## BaSrMgWO6 (F-43m)
r2SCAN+rVV10 results
compression modulus: 145 GPa

## silver zinc tin sulfide (I-4)
r2SCAN results
compression modulus: 61 GPa

## chalcopyrite GaAlAs2
r2SCAN+rVV10 results
compression modulus: 76 GPa

## BaCu2O4 (I41/a)
r2SCAN+U results
compression modulus: 113 GPa

## Cd2Ge3O8 (P4332)
r2SCAN results
compression modulus: 149 GPa

## CaZnSeS (P3m1)
r2SCAN results
compression modulus: 48 GPa

## Pd2CuCd (I4/mmm)
r2SCAN results
compression modulus: 146 GPa

## Li3VS4 (I-42m)
r2SCAN results
compression modulus: 32 GPa